Simulation summary

crystal  space group  system  method  remark  result
tetragonal V<sub>3</sub>Mn<sub>2</sub>Fe  P4/mmm  (101) surface, d<sub>slab</sub> = 10.8 Å  r2SCAN  doubtful  surface formation energy 2.48 J/m2
tetragonal TiTa<sub>2</sub>Nb<sub>5</sub>  I4/mmm  neutral V<sub>Nb</sub> center (next to 8 Nb), relative to the pure elements, supercell of 32 atoms  HSE06  doubtful: it includes the strain energy of another functional's geometry  energy of formation 2.97 eV
orthorhombic ordered Hf<sub>0.5</sub>Zr<sub>1.5</sub>N  Cmmm  Nb<sub>Hf</sub> center, 1/4 substitution  PBEsol+DMFT  -  max. long-lived d moment (PM state) 0.087 μB; maximum equal-time d-shell moment 1.699 μB
Bi2PoSe2  R3m  sheet, 2 layers  r2SCAN+rVV10  -  calculated bandgap 0.32 eV
MgLaY  -  (100) film, film thickness ~8 Å  MS1  -  vacuum work function 2.93 eV
Ba5CaMg4  P4/mmm  (101) surface, 4.2 Å film  PBEsol  -  calculated bandgap 0.00 eV
monoclinic ordered Sn<sub>0.5</sub>Ge<sub>0.5</sub>Se<sub>2</sub>  Pc  neutral V<sub>Se</sub> center (site 3 of 4), relative to the pure elements, supercell of 36 atoms  LDA  doubtful: it includes the strain energy of another functional's geometry  energy of formation 1.16 eV
MgPtPdGe  F-43m  (110) surface, 8.8 Å film  HSE06  -  calculated bandgap 0.00 eV